Calculated properties

Ti2HgN2 in P4mm by AM05 -> heat of formation -1.11 eV/atom